Computed values

GFN1-xTB (tight binding) predicts that a B-for-C substitution (B_C) (site 5 of 5) in C5 Si4 Ta1 in R3m, No. 160 (5% B) has a density of states within about 0.4 eV of the Fermi energy of 0.348 states/eV per atom.
WC predicts that an Al-for-Si substitution (Al_Si) (next to 6 Co, 1 Ru and 6 Si) in Co3 Ru1 Si4 in R3, No. 146 (25% Al) has a density of states within about 0.4 eV of the Fermi energy of 0.631 states/eV per atom, an electron spin polarization in an energy window around EF of -16.27 %, a total spin magnetic moment of the cell of 1.244 Bohr magnetons and a largest atomic spin magnetic moment of 0.389 Bohr magnetons.
BLYP predicts that Ge1 Sb2 Se4 in R-3m, No. 166 has a density of states within about 0.4 eV of the Fermi energy of 0.427 states/eV per atom.
LAK predicts that Hf2 Y1 Zr1 in P-6m2, No. 187 has a density of states within about 0.4 eV of the Fermi energy of 0.801 states/eV per atom.
SCAN gives Mo at a substitutional site (Mo_W) in W in Im-3m, No. 229 (12.5% Mo) a density of states within about 0.4 eV of the Fermi energy of 0.461 states/eV per atom.
PBE+D3(BJ) gives ordered NbS0.5Se1.5 in P3m1, No. 156 (remark: doubtful) a density of states within about 0.4 eV of the Fermi energy of 0.705 states/eV per atom.
GGA-PBE gives Nb3Au in Pm-3n a density of states within about 0.4 eV of the Fermi energy of 1.192 states/eV per atom, a Hill-averaged shear modulus GH of 67.28 GPa, a Hill-averaged Young's modulus of 179.9 GPa, an elastic stiffness constant C11 of 345.5 GPa, an elastic stiffness constant C12 of 103.4 GPa and an elastic stiffness constant C44 of 44.42 GPa.
PW91 predicts that Cu1 Fe2 O4 in I4_1/amd, No. 141 has a density of states within about 0.4 eV of the Fermi energy of 0.752 states/eV per atom, an electron spin polarization in an energy window around EF of -89.28 % and a largest atomic spin magnetic moment of 1.385 Bohr magnetons.
LAK gives NbSi5C3Ge3 in P3m1 a density of states within about 0.4 eV of the Fermi energy of 0.233 states/eV per atom.
GGA-PBE predicts that a Nb-for-Ir substitution (Nb_Ir) in Ir1 Te2 in P-3m1, No. 164 (11.1% Nb) has a density of states within about 0.4 eV of the Fermi energy of 0.465 states/eV per atom.
rev-vdW-DF2 predicts that a neutral H interstitial in Pt in Fm-3m (27-atom cell) has a density of states within about 0.4 eV of the Fermi energy of 1.357 states/eV per atom.
LDA predicts that a neutral W antisite on the Hf site (W_Hf) in Al2 C2 Hf1 W3 in P3m1, No. 156 (32-atom cell) has a density of states within about 0.4 eV of the Fermi energy of 0.456 states/eV per atom.
GGA-PBE gives a neutral Ni-on-Co antisite (site 2 of 2) in Co4NiSi10 in P-1 (30-atom cell) a density of states within about 0.4 eV of the Fermi energy of 0.257 states/eV per atom.
SCAN gives the neutral H interstitial (H_i) in Al4 Cu1 Ru1 in I422, No. 97 (24-atom cell) (remark: doubtful: the cells may differ in a second way, such as a distortion that only some of them made, so their differences needn't come from the stated change) a density of states within about 0.4 eV of the Fermi energy of 0.335 states/eV per atom.
GGA-PBE gives a neutral Ni antisite on the Ge site (Ni_Ge) (8-fold site) in Ge1 Ni1 Pt1 Si1 in Pm, No. 6 (32-atom cell) a density of states within about 0.4 eV of the Fermi energy of 0.380 states/eV per atom.
GGA-PBEsol gives a C-for-N substitution (C_N) (site 4 of 4) in Mo1 N2 Ta1 in P3m1, No. 156 (25% C) a density of states within about 0.4 eV of the Fermi energy of 0.346 states/eV per atom.
SCAN gives Ga2 Ge1 Pt6 in P-6, No. 174 a density of states within about 0.4 eV of the Fermi energy of 0.432 states/eV per atom.
GGA-PBE predicts that Si3CGe2 in Imm2 has a density of states within about 0.4 eV of the Fermi energy of 0.094 states/eV per atom.
PBE+D3(BJ) predicts that a Ga-for-Hg substitution (Ga_Hg) (site 2 of 2) in Cu1 Hg3 S4 in Pmm2, No. 25 (16.7% Ga) (remark: doubtful: the average over energy may be far from the value at the Fermi level itself, and can even change the other way) has a density of states within about 0.4 eV of the Fermi energy of 0.244 states/eV per atom.
PW91 predicts that a neutral Sn monovacancy (V_Sn) (site 1 of 3) in Au5 Cu1 Sn6 in P-3m1, No. 164 (36-atom cell) has a density of states within about 0.4 eV of the Fermi energy of 0.366 states/eV per atom.
GGA-PBE gives a Ga-for-Ge substitution (Ga_Ge) in ordered TiSi0.75Ge0.25 in Fmmm, No. 69 (1 in 4) a density of states within about 0.4 eV of the Fermi energy of 0.630 states/eV per atom.
LDA (VWN) predicts that a Cl-for-B substitution (Cl_B) in AlB2-type YB2 (under -1% of biaxial strain in the (0001) plane, 1 in 16) has a density of states within about 0.4 eV of the Fermi energy of 0.268 states/eV per atom.
r²SCAN gives B substituting for N in HfNb3C2N2 in P-6m2 (1 in 8) a density of states within about 0.4 eV of the Fermi energy of 0.348 states/eV per atom.
r²SCAN predicts that a neutral Hf monovacancy (V_Hf) in Hf1 N1 in I4/mmm, No. 139 (under +0.75% of biaxial strain in the (001) plane, 32-atom cell) has a density of states within about 0.4 eV of the Fermi energy of 0.282 states/eV per atom.